Compound; Space group; System; Theory; Result
MgCd₃SeTe₃; P3m1, no. 156; -; HSE06 hybrid DFT; mean atomic volume 33 Å³ per atom
FeGe2F6; P-1; -1% biaxial strain in the (001) plane; rev-vdW-DF2; "largest atomic spin magnetic moment 3.645 μB; E(ε) − E(0) 0.715 meV/atom; mean in-plane stress (negative in compression) -0.428 GPa"